DFT-r2SCAN run on PtRh2Ru [I-4m2], neutral point defect Pt(Ru), periodic cell with 32 atoms finished: average nearest-neighbor outward relaxation at the defect site = 0.030 Å, maximum change in position of a host atom = 0.033 Å
DFT-PBEsol run on FeMo3V4 [P4/mmm], neutral point defect Vac(V) (8-fold site), periodic cell with 32 atoms finished: average nearest-neighbor outward relaxation at the defect site = -0.042 Å, maximum change in position of a host atom = 0.043 Å
r2SCAN+D3(BJ) run on Hf2SSe3 [P3m1], neutral Se vacancy (site 2 of 3), 24-atom cell finished: average nearest-neighbor outward relaxation at the defect site = 0.056 Å, maximum change in position of a host atom = 0.056 Å
DFT-r2SCAN run on Ni2TeY2 [P-6m2], neutral point defect V(Te), periodic cell with 35 atoms finished: average nearest-neighbor outward relaxation at the defect site = 0.052 Å, maximum change in position of a host atom = 0.079 Å
DFT-r2SCAN run on PdSnTi6 [Pm-3], neutral point defect Sn(Ti), periodic cell with 32 atoms finished: average nearest-neighbor outward relaxation at the defect site = 0.041 Å, maximum change in position of a host atom = 0.186 Å
DFT-r2SCAN run on Al4Ru5Ta [P-1], neutral point defect Al(Ru) (next to 6 Al, 6 Ru and 2 Ta), periodic cell with 30 atoms finished: average nearest-neighbor outward relaxation at the defect site = 0.020 Å, maximum change in position of a host atom = 0.132 Å
DFT-r2SCAN run on O4SbV [I41md], neutral point defect Vac(V), periodic cell with 24 atoms finished: average nearest-neighbor outward relaxation at the defect site = 0.155 Å, maximum change in position of a host atom = 0.262 Å
DFT-r2SCAN run on AuCu4Hf [F-43m], neutral point defect V(Au), periodic cell with 24 atoms finished: average nearest-neighbor outward relaxation at the defect site = -0.018 Å, maximum change in position of a host atom = 0.018 Å
DFT-r2SCAN run on Al3InN6Sc2 [P-3m1], neutral point defect In(Sc), periodic cell with 48 atoms finished: average nearest-neighbor outward relaxation at the defect site = 0.044 Å, maximum change in position of a host atom = 0.050 Å
DFT-r2SCAN run on Ge3SrZn4 [P4/mmm], neutral point defect V(Sr), periodic cell with 32 atoms finished: average nearest-neighbor outward relaxation at the defect site = -0.066 Å, maximum change in position of a host atom = 0.125 Å
DFT-r2SCAN run on CNbTa [P3m1], neutral point defect V(C), periodic cell with 27 atoms finished: average nearest-neighbor outward relaxation at the defect site = 0.046 Å, maximum change in position of a host atom = 0.049 Å
DFT-r2SCAN run on AsIn6P2Sb3 [Pmm2], neutral point defect V(In) (site 1 of 6), periodic cell with 24 atoms finished: average nearest-neighbor outward relaxation at the defect site = -0.051 Å, maximum change in position of a host atom = 0.185 Å
DFT-r2SCAN run on Al2Fe5 [R-3m], neutral point defect V(Al), periodic cell with 28 atoms finished: average nearest-neighbor outward relaxation at the defect site = -0.069 Å, maximum change in position of a host atom = 0.253 Å
DFT-r2SCAN run on BiCo2GaNb2 [I-42d], neutral point defect V(Co), periodic cell with 24 atoms finished: average nearest-neighbor outward relaxation at the defect site = -0.048 Å, maximum change in position of a host atom = 0.131 Å
DFT-r2SCAN run on AgCsMgSe2 [C2/m], neutral point defect V(Mg), periodic cell with 30 atoms finished: average nearest-neighbor outward relaxation at the defect site = -0.232 Å, maximum change in position of a host atom = 1.129 Å
DFT-r2SCAN run on C2IrTa4 [Cmcm], neutral point defect V(Ta) (4-fold site), periodic cell with 42 atoms finished: average nearest-neighbor outward relaxation at the defect site = 0.096 Å, maximum change in position of a host atom = 0.121 Å
DFT-r2SCAN run on CoPt2Zr [P4/mmm], neutral point defect V(Co), periodic cell with 32 atoms finished: average nearest-neighbor outward relaxation at the defect site = 0.001 Å, maximum change in position of a host atom = 0.065 Å
DFT-r2SCAN run on Al3GaN4 [P-4m2], neutral point defect V(Al) (site 1 of 2), periodic cell with 32 atoms finished: average nearest-neighbor outward relaxation at the defect site = 0.345 Å, maximum change in position of a host atom = 0.349 Å
DFT-r2SCAN run on Mg3Se7Zn4 [R3m], neutral point defect V(Se) (site 4 of 7), periodic cell with 42 atoms finished: average nearest-neighbor outward relaxation at the defect site = -0.055 Å, maximum change in position of a host atom = 0.884 Å
DFT-PBEsol run on β-NiO4U, neutral point defect V(U), periodic cell with 24 atoms (remark: doubtful: the cell, or its vacuum, may be too small for this result) finished: average nearest-neighbor outward relaxation at the defect site = 0.288 Å, maximum change in position of a host atom = 0.526 Å
DFT-r2SCAN run on InNi3S2Sn [R-3m], neutral point defect Sn(In), periodic cell with 28 atoms finished: average nearest-neighbor outward relaxation at the defect site = -0.033 Å, maximum change in position of a host atom = 0.041 Å
DFT-r2SCAN run on MoCr4Ir [F-43m], neutral Ir-on-Cr antisite, 24-atom cell finished: average nearest-neighbor outward relaxation at the defect site = 0.081 Å, maximum change in position of a host atom = 0.091 Å
DFT-PBEsol run on C2SiZr [P3m1], neutral point defect V(C) (site 6 of 8), periodic cell with 48 atoms (remark: doubtful: the result may have an error that comes from the set-up or the analysis) finished: average nearest-neighbor outward relaxation at the defect site = 0.165 Å
DFT-r2SCAN run on Cd5S2Se3 [I-4m2], neutral point defect V(Cd) (next to 4 S), periodic cell with 30 atoms finished: average nearest-neighbor outward relaxation at the defect site = -0.021 Å, maximum change in position of a host atom = 0.155 Å